Computed values

Q: What does PBEsol give for KHI<sub>2</sub> (I4/mcm)?
A: The elastic stiffness c33 is 13.20 GPa, the elastic stiffness c44 is 3.95 GPa, the ν (Hill average) is 0.277, the longitudinal sound velocity v<sub>l</sub> (polycrystalline) is 2.271 km s⁻¹, the polycrystalline transverse sound velocity is 1.261 km s⁻¹ and the Debye temperature Θ<sub>D</sub> from the average sound velocity is 129.9 K.

Q: What does PBEsol give for Ir7Rh2 (P-31m)?
A: The elastic stiffness c33 is 723.7 GPa, the elastic stiffness c44 is 203.8 GPa, the ν (Hill average) is 0.245, the longitudinal sound velocity v<sub>l</sub> (polycrystalline) is 5.707 km s⁻¹, the polycrystalline transverse sound velocity is 3.316 km s⁻¹ and the Debye temperature Θ<sub>D</sub> from the average sound velocity is 455.4 K.

Q: What does PBEsol give for SnInPd<sub>4</sub>Ca<sub>2</sub> (P-3m1)?
A: The elastic stiffness c33 is 94.88 GPa, the elastic stiffness c44 is 29.48 GPa, the ν (Hill average) is 0.318, the longitudinal sound velocity v<sub>l</sub> (polycrystalline) is 4.012 km s⁻¹, the polycrystalline transverse sound velocity is 2.071 km s⁻¹ and the Debye temperature Θ<sub>D</sub> from the average sound velocity is 254.1 K.

Q: What does r2SCAN give for AlRh<sub>2</sub>W (P4/mmm)?
A: The elastic stiffness c33 is 399.7 GPa, the elastic stiffness c44 is 178.6 GPa, the ν (Hill average) is 0.255, the longitudinal sound velocity v<sub>l</sub> (polycrystalline) is 6.135 km s⁻¹, the polycrystalline transverse sound velocity is 3.518 km s⁻¹ and the Debye temperature Θ<sub>D</sub> from the average sound velocity is 484.0 K.

Q: What does PBEsol give for AlCu<sub>2</sub>Sc<sub>3</sub> (P4/mmm)?
A: The elastic stiffness c33 is 122.6 GPa, the elastic stiffness c44 is 65.66 GPa, the ν (Hill average) is 0.278, the longitudinal sound velocity v<sub>l</sub> (polycrystalline) is 5.798 km s⁻¹, the polycrystalline transverse sound velocity is 3.215 km s⁻¹ and the Debye temperature Θ<sub>D</sub> from the average sound velocity is 412.0 K.

Task: estimate the PBEsol result for Hf5Zn3 (P4/mmm).
Answer: elastic stiffness c33 142.2 GPa, elastic stiffness c44 96.44 GPa, ν (Hill average) 0.307, longitudinal sound velocity v<sub>l</sub> (polycrystalline) 3.977 km s⁻¹, polycrystalline transverse sound velocity 2.097 km s⁻¹ and Debye temperature Θ<sub>D</sub> from the average sound velocity 263.4 K

Task: estimate the PBEsol result for WNb<sub>2</sub>Si<sub>2</sub> (P4/mbm).
Answer: elastic stiffness c33 311.7 GPa, elastic stiffness c44 157.2 GPa, ν (Hill average) 0.257, longitudinal sound velocity v<sub>l</sub> (polycrystalline) 6.555 km s⁻¹, polycrystalline transverse sound velocity 3.750 km s⁻¹ and Debye temperature Θ<sub>D</sub> from the average sound velocity 502.3 K

Task: estimate the PBEsol result for HfSc<sub>3</sub>Mg<sub>2</sub> (P4/mmm).
Answer: elastic stiffness c33 75.67 GPa, elastic stiffness c44 56.65 GPa, longitudinal sound velocity v<sub>l</sub> (polycrystalline) 4.877 km s⁻¹, polycrystalline transverse sound velocity 2.830 km s⁻¹ and Debye temperature Θ<sub>D</sub> from the average sound velocity 330.3 K